CsFeAl2F9 in C2/c | HSE | calculated bandgap energy: 4.51 eV
TiNbAlB6 in P-6m2 | r²SCAN | line resistivity at 8 nm linewidth and 300 K (square cross-section, r2SCAN): 26.4 μΩ·cm
SrCoRhO4 in Pnma | HSE | calculated minimum direct band gap: 2.71 eV
BSb3N in P-3 | r²SCAN | net spin moment: 0.00 Bohr magnetons per atom